First-principles data

| Compound | Space group | System | Method | Remark | Result |
|---|---|---|---|---|---|
| Si2H6 adsorbed on Ni/Si-terminated NiSi(111) precovered with 8.6 CO per nm² | - | 1.16 nm² cell | r2SCAN+rVV10//rev-vdW-DF2 | the same calculation in rev-vdW-DF2 missed its lab check on clean surfaces; the surface itself rearranges; an adsorbed state may be short-lived; it binds differently on the clean surface | ΔΔE_ads vs. clean surface (positive = weaker binding) 0.25 eV |
| outward diffusion of H at the Al-terminated γ-TiAl(110) surface | - | indices of the four-atom cell, the most weakly bound atom of an adsorbed layer of 10.2 H atoms/nm² (7 per cell), with the others left on the surface, from its most stable site up to 2.15 Å deep to that on the surface | r2SCAN+rVV10 on rescaled rev-vdW-DF2 geometries | not checked against measurements; the slab may have a lower magnetic state | E_a (overall, without ZPE) 0.80 eV |
| Ni(111) with an adatom | - | reaction Ni* + 2 HCl(g) + TMEDA(g) → NiCl2(TMEDA)(g) + H2(g) (TMEDA = tetramethylethylenediamine) at the added Ni atom (originally bonded to 3 Ni), surface unit cell of 1.30 nm² | RPBE//r2SCAN+rVV10 | not checked against measurements | net reaction energy per atom removed -1.35 eV |
| α-Al₂O₃ | - | Y–Si defect pair (Y_{Al}–Si_{Al}), charge +1, atom: O with 1 Si at 1.86 Å, 2 Al at 1.86 to 1.93 Å and 1 Y at 2.34 Å, 1.9 Å from the defect | HSE06 ΔSCF on r2SCAN geometries | such values missed their lab check | O 1s binding energy shift with respect to the pristine bulk 0.49 eV |
| rearranged form of fluorinated hexagonal La₂O₃(0001), with F, after adsorbing 0.8 HF per nm² | - | removal of one surface atom as LaF3(g), surface unit cell of 1.20 nm² | RPBE//r2SCAN+rVV10 | not checked against measurements; a rebuilt layer, which a real surface needn't reach; an upper bound | energy of removal at the most favourable site found, using surface ligands where any are needed 3.66 eV |
| monolayer of NbOI₂-structured TaOClI with its Cl above and its I below | - | relaxed from a polar start | r2SCAN+rVV10 | not checked against measurements; it has no polar well | valence band maximum relative to the vacuum above (at X) -6.080 eV; vacuum-aligned CBM at Y (top-side vacuum reference) -4.931 eV |
| single Si atom adsorbed on monolayer MoTe₂ | - | - | r2SCAN+rVV10 | this method missed its lab check on barriers; functionals disagree on its spin | E_d (hopping, easiest direction) 0.119 eV |
| alpha-quartz SiO₂ | P3₂21, no. 154 | F–Al defect pair (Fᵢ–Al_{Si}), total magnetization (μB): 1 for q = +1, 0 for q = 0 | DD-r2SCAN | the same atoms are lower as another defect; such values missed their lab check | emission FWHM at 0 K for electron capture in charge state +1 0.79 eV |
| reaction HCOOH* → HCO* + OH* on Ru(0001) precovered with 1.9 (MeCp) per nm² | - | 1.59 nm² surface supercell | RPBE//rev-vdW-DF2 | any barrier to entering the layer is left out | transition-state level on the energy profile, with the gas-phase reactant as zero 0.49 eV |
| H interstitial near the Si₂N₂O–Si(001) interface | - | 8.4 Å into Si from interface 1, 2 Si bonds at q = +1, 1 Si bonds at q = -1 | HSE06 | one site in one model; a metastable level; this method missed its lab check | energy of the +1/0 charge transition level above the valence-band maximum of silicon 0.98 eV; (+1/0) charge transition level below the CBM of Si 0.15 eV; E_t − E_v (+1/0), a-Si₂N₂O 2.45 eV; E_C − E_t (+1/0, a-Si₂N₂O) 2.56 eV; energy of the 0/-1 charge transition level above the valence-band maximum of silicon 0.69 eV; (0/-1) charge transition level below the CBM of Si 0.43 eV |
| wurtzite GaN | P6₃mc, no. 186 | Zn–As defect pair (Zn_{Ga}–As_{N}), charge 0, spin 1/2, about Cs symmetry, nucleus: Ga with 3 N at 1.92 to 1.94 Å and 1 As at 2.28 Å, 2.28 Å from the atom with the most spin, mean of 2 alike | DD-PBE0 on HSE06 geometries | - | ⁶⁹Ga quadrupole coupling constant 11.9 MHz; local spin population from Voronoi analysis 0.014 electrons |
| Si-I | - | Li–Pt defect pair (Liᵢ–Pt_{Si}), charge 0, spin 1/2, about C1 symmetry, nucleus: Si with 3 Si at 2.35 to 2.38 Å, 1 Pt at 2.36 Å and 1 Li at 2.67 Å, 2.36 Å from the atom with the most spin | HSE06 | the ground state is unsure | local spin population from Voronoi analysis 0.174 electrons; s-projected spin magnetization within the atom's PAW sphere 0.012 electrons; local p-channel spin population (PAW-sphere projection) 0.062 electrons; integrated d spin density inside the atomic PAW sphere 0.001 electrons |
| a-InGaZnO₄ with 6.9 surface OH sites per nm² | - | band of the Ga-O stretch of OH bonded to Ga (the higher in wavenumber of 2 such; one mode per cell) at the reacting site before the step O-H* + TiCl4 → O-TiCl3* + HCl, 1.2 nm² supercell | rev-vdW-DF2 | one small patch, and a learned potential made the glass | average length of the stretching bonds 1.807 Å |
| interstitial O in amorphous In-Ga-Zn oxide (In:Ga:Zn = 4:1:1) | - | at a site where it rests at charge 0 as a peroxide ion, with O bonded to Zn at 2.01 Å, In at 2.21 Å, In at 2.65 Å, and O bonded to In at 2.20 Å, In at 2.26 Å | HSE06 (relaxed in HSE06) | a learned potential made the glass; not checked against measurements, and a related check on crystals missed; the RPA puts such levels lower in energy; one site in one model; includes a lasting rearrangement of the glass | E_c − ε(2-/0) 0.45 eV |
| one adsorbed V atom on an Cu(110) substrate | - | - | transition-state theory on PBEsol with r2SCAN+rVV10's prefactor | the same calculation in r2SCAN+rVV10 missed its lab check on barriers; the adatom is metastable, as it's lower once it enters or rearranges the surface | surface-diffusion hop rate per path, second-lowest-barrier direction, 25 °C 2e-14 s⁻¹; surface-diffusion hop rate per path, second-lowest-barrier direction, 100 °C 3.9e-09 s⁻¹; surface-diffusion hop rate per path, second-lowest-barrier direction, 250 °C 0.0043 s⁻¹; surface-diffusion hop rate per path, second-lowest-barrier direction, 400 °C 9.7 s⁻¹ |
| the reaction SiH3CH3* → SiH2CH3* + H* on Ni-terminated δ-Ni2Si(100) (axes b < a < c) precovered with 5.7 Cl per nm² | - | 1.05 nm² cell | harmonic transition-state theory on optB88-vdW//rev-vdW-DF2 | the same calculation in rev-vdW-DF2 missed its lab check on clean surfaces' barriers; the layer rearranges into a higher form than its reference, and a lower one may exist; the saddle is mainly another motion than the bond's breaking | log10 of the reverse rate coefficient in s⁻¹ per surface site at 300 °C, for unit coverages of the reacting species 8.3 |
| cubic AlSb | - | Al-site Re (Re_{Al}), under the most favourable growth conditions for the dopant, Δμ_Re = -0.21 eV and Δμ_Al = -0.48 eV relative to the elemental phases | r2SCAN+rVV10 with HSE06 band edges | not checked against measurements | formation energy at the VBM for charge state +2 3.24 eV; formation energy at the VBM for charge state +1 3.30 eV; formation energy at the VBM for charge state 0 3.69 eV; formation energy at the VBM for charge state -1 5.17 eV; formation energy at the VBM for charge state -2 7.16 eV; formation energy at the VBM for charge state -3 9.59 eV |
| reaction Rh(C₂H₄)₂* → Rh(C₂H₄)* + C₂H₄* on Al/Rh-terminated RhAl(110) precovered with 4.0 Al(CH₃) per nm² | - | 1.01 nm² surface supercell | rev-vdW-DF2 | this method puts whole depositions too far uphill; an adsorbed state may be short-lived; the layer rearranges into a lower form than its reference | ΔE of reaction with adsorbates at infinite separation -1.14 eV |
| Fe on In's site near the interface of amorphous HfO2 on amorphous In3GaZn2O8 | - | 0.7 Å into the amorphous In3GaZn2O8 from interface 2, at a site bonded to 6 O | HSE06 | one site in one model | net spin moment, q = -1 4 μ_B; shortest interatomic distance from the Fe atom to a bonded neighbour, O, charge state -1 2.023 Å; net atomic charge on the Fe atom from IAO population analysis, charge state -1 1.39 e; largest local magnetic moment by Hirshfeld analysis, on Fe, charge state -1 3.68 μ_B |
| β-Si₃N₄(0001) slab capped with 6.0 NH₂/nm² and 6.0 NH/nm² | - | etch step (*N)2(*NH)Hf(NH2) + HF(g) + H2O(g) → (*N)2(*NH)HfF + H2O(g) + NH3(g) (HF replacing NH2, with H2O as the proton's relay; Hf in place of the reacting Si atom; the site also has a dative bond to *NH), 1.50 nm² supercell | HSE06-D3(BJ)//r2SCAN+rVV10 with a ωB97M-V cluster correction | not checked against measurements; a proton is already shared or passed in the adsorbed state | total adsorption energy of the two co-adsorbed reactants (negative for exothermic adsorption) -1.58 eV |
| w-ZnO with 12.5% Sc and 6.25% compensating vacancies on the cation sublattice | - | zero stress, one Zn₃₉Sc₆O₄₈ special quasirandom structure (SQS), single-domain | r2SCAN | the same calculation in r2SCAN+rVV10 missed its lab check | piezoelectric strain coefficient d33 20.6 pm/V; piezoelectric strain coefficient d31 -8.1 pm/V; piezoelectric strain coefficient d15 -9.6 pm/V; substrate-clamped piezoelectric response d33,f along c 10.64 pm/V |
| zinc-blende GaAs | - | vacancy–Sn defect pair (Va_{As}–Sn_{Ga}), total spin moment of 1 μB in the +1 charge state and 0 μB in the 0 charge state, with a metastable structure in the +1 charge state | HISS | one charge is never the lowest (negative U); this method missed its lab check | ε(0/+) − E_v 0.76 eV; E_c − ε(0/+) 0.95 eV |
| 5-coordinated surface site of ScF₃ (100) | - | reaction Sc* + 3 F* + NMe3(g) → Sc vacancy + ScF3(NMe3)(g) at a top Sc atom (originally bonded to 5 F), surface unit cell of 1.62 nm² | HSE06-D3(BJ)//r2SCAN+rVV10 | not checked against measurements; includes a rearrangement of the surface; the vacancy's form may be peculiar to r2SCAN+rVV10 | net reaction energy per atom removed 4.19 eV |
| AlHF/Pt(111) | - | - | rev-vdW-DF2 | this method missed its lab check; some starts fell apart, so it may be short-lived | formation energy with respect to solid Al and gas-phase HF -2.68 eV |